Computed values

VN (Fm-3m, no. 225), [100] tensile deformation with full transverse and shear relaxation / RPBE (remark: in r2SCAN the structure is unstable, or nearly so, even before it's strained) / true stress in tension at 15% strain: 26.8 GPa / true stress in tension at 17.5% strain: 26.3 GPa
O vacancy near the interface of HfO2/SiO2 on Si(001), 0.4 Å inside a-SiO2, from interface 3, the second interface of SiO2 with HfO2, site with 2 Hf + 1 Si neighbours / HSE06 hybrid DFT (remark: one site in one model) / total spin magnetization in charge state +2: 0.00 μB / shortest Si-Hf distance across the vacancy in charge state +2: 3.68 angstrom
hydroxylated α-cristobalite SiO2(101) (single silanols, 4.9 OH/nm²), band of the symmetric N-C stretch of CH3 bonded to N (2 modes per cell) at the reacting site after the step O-H* + HfCp(NMe2)3 → O-Hf(C5H5)(NMe2)2* + HNMe2, 1.6 nm² supercell / r2SCAN+rVV10 (remark: not checked against measurements; the product may have lower forms) / infrared intensity I_⊥ (per cell, field perpendicular to the surface plane): 15 km/mol
zinc-blende ZnS (F-43m), vacancy of Zn next to interstitial H, charge -1, C3v symmetry, local vibrational mode: the 3rd highest of 3, mostly of atoms other than the defect's H, 2-fold degenerate, in a phonon gap / HSE06 at r2SCAN's lattice (remark: its lab check passed, but had no case like this) / harmonic mode frequency ω (64-site supercell, Brillouin zone sampled at one point): 261 cm-1
diffusion of the pair of substitutional Cl and a vacancy on Si sites along the coincidence interface of tetragonal MoSi2(110) with Ti-terminated TiN(111), matched at 4:9 surface cells, rotated by 0.1°, TiN strained by 0.9% and 0.6% / DFT (PBEsol) (remark: the same calculation in r2SCAN missed its lab check; an idealized interface) / segregation energy of the defect from the MoSi2 lattice interior (negative = trapped at the boundary): -2.32 eV
bare Al(111), N atom (bonded to 2 C and Hf; one of 2 alike) of intact adsorbed HfCp(NMe2)3, coverage 0.91 per nm² / r2SCAN ΔSCF on r2SCAN+rVV10 geometries (remark: its lab check passed, but had no case like this; the hole is probably overscreened in this small cell; a charge-transfer final state, so the main line may lie higher) / N 1s binding energy (referenced to the Fermi level, calibrated to one measured line): 399.39 eV
amorphous multicomponent oxide with In, Ga and Zn cations in a mole ratio of 4:1:1, O atom (bonded to 4 In; 3.81 Å from the defect) at an O vacancy holding one H (charge -1; as H on metal; the missing O was bonded to 4 In; nearest metals In at 1.6 Å, In at 2.0 Å, In at 2.3 Å, In at 2.7 Å and In at 3.8 Å) / r2SCAN meta-GGA (remark: not checked against measurements; a learned potential made the glass; it may ionize in a larger cell; metals trap two of the electrons, and in HSE06 such forms are almost never as stable as charge +1; without the cell's charged background, about 0.2 eV higher per unit of positive charge; with the core hole its sign may differ) / initial-state chemical shift of the O 1s binding energy from its mean in the defect-free film: 0.30 eV / defect-induced initial-state shift in the O 1s binding energy of the same atom: 0.15 eV
HfZrO4 (Pc, no. 7), tantalum-for-hafnium substitution, polar orthorhombic phase, Hf and Zr in alternate (001) planes, charge -2, spin 1/2, about C1 symmetry, nucleus: O with 2 Zr at 2.03 to 2.12 Å and 1 Ta at 2.06 Å, 2.06 Å from the atom with the most spin / r2SCAN on HSE06 geometries (remark: this charge is never the stable one) / ¹⁷O NQCC: 2.30 MHz / spin density integrated over the atom's Voronoi cell: 0.050 electrons
[VO(C2H5O7P2)(OH)(H2O)2]2- (solvent: water), distorted octahedral, doublet, ligand bound by 2 phosphoryl O, protonated at alcohol O and phosphoryl O; ligand, in any protonation state: 1-hydroxyethane-1,1-diphosphonate / B3LYP-D4/C-PCM with no outer waters / largest harmonic vibrational wave number ν̃: 3823 cm-1
N substituting for O near the a-Al2O3/a-InGaZn4O7 interface, 6.4 Å into the amorphous InGaZn4O7 from interface 1, at a site bonded to 1 Ga + 1 In + 2 Zn, Fermi level at the VBM of amorphous InGaZn4O7, against N2 molecules and O2 molecules / r2SCAN meta-GGA (remark: one site in one model; includes a wider rearrangement of the stack; not converged with the cell's size; not checked against measurements) / formation energy of the defect with charge q = +4: 2.74 eV / formation energy of the defect with charge q = +3: 2.72 eV
silicon cluster Si(SiH3)(OH)2-H: Si-H cleavage by aqueous HF2⁻ with NH4⁺, associative route in 1 M pre-associated etchant with 3 extra explicit solvent waters / ωB97M-V/SMD//B3LYP-D4 (remark: this method missed its lab check; the change with temperature is unreliable) / effective activation Gibbs energy at 80 °C (maximum rise above the lowest preceding minimum, reactants included): 76.6 kJ/mol / log10 of the pseudo-first-order Eyring rate constant per bond in s⁻¹ at 80 °C and 1 mol/L preassociated etchant: 1.5
BSG oxide with a 4:15 B-to-Si atomic ratio (simulation cell Si30B8O72), reaction Si-O + HCl → Si-Cl + H-O of one molecule with one Si-O bond, one 1.62 Å bond taken as typical, in a 151° Si–O–Si linkage with 4 O on the attacked Si and 2 Si on the leaving-group O, reactant state with the molecule nearby / r2SCAN+rVV10 (remark: the glass is a bond-switching model) / net Bader charge of the silicon atom under attack: 3.26 e / Bader effective charge of the departing O atom: -1.64 e / QTAIM charge of the molecule's Cl atom: -0.35 e / Bader effective charge of the H atom that undergoes transfer: 0.34 e
O interstitial near the amorphous Al2O3/amorphous InGaZnO4 interface, 1.5 Å into the amorphous InGaZnO4 from interface 2, bonded to 1 In + 2 O at charge +2, bonded to 1 Al + 1 Ga + 1 In + 1 Zn at charge -2, Fermi level at the VBM of amorphous InGaZnO4, against O2 molecules / HISS (remark: one site in one model; not converged with the cell's size; not checked against measurements) / formation energy of the defect with charge q = +2: -2.49 eV
Si(100)-(2×1), with one F on each dimer atom, etch step Cl2(g) → Cl (on a further Si and a further Si) + Cl (on the site's own Si), with the surface's Si-Si parted (the first reaction of Cl2 near the Si-Si back bond of (*Si)2SiF2; once the site has reacted with 1 F2), 1.18 nm² cell / transition-state theory on RPBE//r2SCAN+rVV10 (remark: r2SCAN+rVV10 missed its lab check on barriers; a lower path may exist; another bond may react more easily) / base-10 logarithm of the reaction rate in s⁻¹ per unoccupied site, starting from the gaseous reactant at 1 Torr and 25 °C: -14.2 / base-10 logarithm of the reaction rate in s⁻¹ per unoccupied site, starting from the gaseous reactant at 1 Torr and 250 °C: -7.2 / base-10 logarithm of the reaction rate in s⁻¹ per unoccupied site, starting from the gaseous reactant at 1 Torr and 600 °C: -3.3
ZnF2(110) + 1 ZnF2 unit, ligand transfer F* + AlCl(CH3)2 → CH3* + AlFCl(CH3), which hands CH3 to the added Zn atom (originally bonded to 5 F), surface unit cell of 1.65 nm² / r2SCAN+rVV10 / ZPE(TS) − ZPE(adsorbed state): -0.01 eV / ΔZPE of the transition state relative to the separated reactants: 0.01 eV / ZPE correction to the adsorption energy before reaction: 0.03 eV
interstitial O in a-InGaZnO4 cooled at a rate of 270 K ps⁻¹, mean value over the sites / HISS (remark: a learned potential made the glass; not checked against measurements; it may sooner change its charge at some sites; a lower hop is often missed) / lowest single-hop barrier (charge -2, the spare oxide ion moves on): 0.87 eV